Calculated properties

crystal, symmetry, case, theory, remark, result
RbNbCl6(11-20) surface, "R-3m, #166", 9.6 Å film, DFT-HSE06, -, IP 8.31 eV
HfRhPdSn, F-43m, -, DFT (LDA), -, computed bandgap energy 0.00 eV
Y3InS, "Cmcm, #63", -, DFT-PBEsol, -, lowest q = 0 optical phonon frequency ν_opt (minus sign if imaginary) 67.69 cm⁻¹
NbCo2Al3, "P4/mmm, #123", -, DFT-r2SCAN, -, a 2.839 Å; cell parameter along the c axis 9.687 Å
KCr5S8, C2/m, "neutral K interstitial, 28-atom cell, from the pure elements", DFT (LDA), not the ground state; doubtful: it includes the strain energy of another functional's geometry, E_f -0.59 eV
B20 PtAl, "P213, #198", -, PBEsol+SOC, -, electronic density of states near the Fermi level (within about 0.4 eV) 0.230 states/eV per atom
Zr3Pd2Zn, P4mm, "In substituting for Pd (13-fold site), 1 in 8", MACE-MPA-0 (machine-learned potential), -, substitution energy 1.41 eV
FrRhF6, R-3, "(11-20) surface, 4.0 Å film", DFT-HSE06, -, largest atomic spin magnetic moment 1.183 μB
IrAgCu6, "P4/mmm, #123", "neutral Ag vacancy (VAg), 32-atom cell", DFT-HSE06, -, electronic density of states near the Fermi level (within about 0.4 eV) 0.329 states/eV per atom
Li2TiO3, C2/c, "(010) surface, 8.6 Å film", DFT-PBEsol, -, E_vac − E_CBM 4.31 eV
LaPtPdIn, "P-6m2, #187", -, r2SCAN+SOC, doubtful: it includes the strain energy of another functional's geometry, E_f -0.94 eV per atom
NbWO4(110) surface, "I41md, #109", 7.3 Å film, DFT-r2SCAN, -, work function 4.86 eV
SrLu2O4 (strontium lutetium oxide), "Fddd, #70", -, vdW-DF-C09, -, computed largest gap near EF 3.163 eV; computed E_gap (HOMO-LUMO) 3.163 eV
BaNb7O9, "P4/mmm, #123", "Bi at the Nb position (BiNb) (site 3 of 3), 1 in 14", DFT-r2SCAN, -, electronic density of states near the Fermi level (within about 0.4 eV) 0.255 states/eV per atom
Ca4Ga2N(110) surface, "I41/amd, #141", 8.4 Å film, DFT-HSE06, doubtful: it includes the strain energy of another functional's geometry, surface energy γ 0.87 J/m²
6H-silicon carbide, "P63mc, #186", "Fe at the Si position (FeSi) (site 3 of 3), 1 in 24", DFT-r2SCAN, -, a 3.080 Å; cell parameter along the c axis 15.12 Å; average distance from the dopant site to its 4 nearest neighbors 1.901 Å; lattice volume change on a per-atom basis 0.166 %